DFT results

We ran r²SCAN+rVV10 on the reaction GaCl2* → GaCl* + Cl* (decomposition of an adsorbed fragment; the group's Cl moves to a surface Si atom that is three or more bonds from its site, and its Ga atom bonds to a surface Si atom that is two bonds from its site) at the two atoms of one dimer (Si-GaCl2 and Si-Cl) on otherwise clean Si(001)-2×1 (2.36 nm² cell) (remark: a state with two lone dangling bonds may have a lower, spin-polarized form; the reference surface isn't in its lowest form) and found that its zero-point vibrational energy (ZPVE) correction to the reaction energy is 0.03 eV. We ran r²SCAN+rVV10 on the etch step (*Si)2GeCl2 + H(g) → (*Si)GeHCl2 + *Si• (H• breaking the Ge-Si back bond, from the Ge side; once the site has reacted with 1 Cl2) on Cl-terminated Si0.5Ge0.5(100)-(2×1) surface with one Cl per dimer atom (initial first coordination shell of one Ge: Cl at 2.14, 2.24 Å and Si at 2.37, 2.46 Å, in-plane cell area 1.22 nm²) (remark: includes the strain of a crowded layer; one random arrangement of the alloy) and found that its ΔZPE of reaction (separated reactants → product) is 0.20 eV.